Simulation summary

When antimony incorporated on the selenium sublattice (next to 1 As and 2 Hg) in hexagonal Hg3AsSe4I in No. 186 (1 in 16) is calculated with PBE+D3(BJ) (remark: doubtful), the total magnetization of the cell is 0.107 Bohr magnetons and the maximum site-projected spin moment is 0.017 Bohr magnetons.
We ran HSE06 hybrid DFT on a neutral missing silicon atom (site 10 of 13) in monoclinic Ge3Si13 in No. 6 (32-atom cell) (remark: doubtful) and found that its total magnetization of the cell is 0.500 Bohr magnetons and its maximum site-projected spin moment is 0.073 Bohr magnetons.